Simulation summary

[HISS] Al₈C₃N₄ (R3̄m), silver on the aluminum site (next to 3 C), substituted fraction x = 1/24 (remark: doubtful: the cell isn't fully relaxed): mean density of states in a window of roughly ±0.4 eV centred on E_F = 0.100 states/eV per atom
[DFT-PBEsol] Pt9AlSn2 (P4/mmm), Ni substituting for Pt (site 3 of 4), 1 in 36: mean density of states in a window of roughly ±0.4 eV centred on E_F = 0.418 states/eV per atom
[BLYP] CaNiSb₂ (calcium nickel antimonide) (P4/nmm), neutral calcium vacancy, 32-site supercell: mean density of states in a window of roughly ±0.4 eV centred on E_F = 0.577 states/eV per atom
[HISS+SOC] Au(100) surface (C2/m), d_slab = 8.9 Å: mean density of states in a window of roughly ±0.4 eV centred on E_F = 0.275 states/eV per atom
[DFT-HSE06] hexagonal HfB₂: mean density of states in a window of roughly ±0.4 eV centred on E_F = 0.086 states/eV per atom
[DFT-r2SCAN] MnFeBr4 (R-3m), Cl substituting for Br (next to 3 Mn), 1 in 16 (remark: doubtful: the cells may be in different spin or electronic states, so their differences needn't come from the stated change): mean density of states in a window of roughly ±0.4 eV centred on E_F = 0.243 states/eV per atom
[r2SCAN-L] intermetallic MgZr₃ (Pmmn), neutral magnesium self-interstitial, 32-site supercell: mean density of states in a window of roughly ±0.4 eV centred on E_F = 1.041 states/eV per atom
[DFT-PBEsol] intermetallic AgAl₄ (I4/m), tin on the aluminum site (site 1 of 2), substituted fraction x = 1/32: mean density of states in a window of roughly ±0.4 eV centred on E_F = 0.382 states/eV per atom
[DFT-HSE06] Sc₄BiS₂ (scandium bismuth sulfide) (P2₁/m), lead on the bismuth site, substituted fraction x = 1/4: mean density of states in a window of roughly ±0.4 eV centred on E_F = 0.419 states/eV per atom
[DFT-PBEsol] intermetallic La₂Rh₃Au (R3̄m): mean density of states in a window of roughly ±0.4 eV centred on E_F = 0.655 states/eV per atom
[r2SCAN+SOC] Sr₂Cu₄ZnSi₃ (strontium copper zinc silicide) (C222), gallium on the silicon site (4-fold site), substituted fraction x = 1/9: mean density of states in a window of roughly ±0.4 eV centred on E_F = 0.384 states/eV per atom
[OFR2] PbNbO₃ (lead niobium oxide) (Pm3̄m), neutral lead vacancy, 40-site supercell: mean density of states in a window of roughly ±0.4 eV centred on E_F = 0.328 states/eV per atom